Computed values

compound; space group; theory; remark; formation energy per atom [eV per atom]
GeSc4Te7; P-3m1; DFT (LDA); doubtful: it includes the strain energy of another functional's geometry; -0.98
Ag4GeSiSb4; Amm2; DFT (LDA); doubtful: it includes the strain energy of another functional's geometry; 0.28
PbSnTe2; P4/mmm; PET-OMat-S (machine-learned potential); -; -0.35
In2GaP3; Imm2; PET-OMAD-S+D3(BJ) (machine-learned potential); -; -0.22
MAB phase Mo2AlB2; Cmmm; PET-OMat-S (machine-learned potential); -; -0.46
Cu3Co3O8; R-3m; DFT-PBEsol; doubtful; -0.81
Al3PAs2; P3m1; PET-OMAD-S (machine-learned potential); -; -0.47
TiNb; Pm-3m; WC; -; 0.07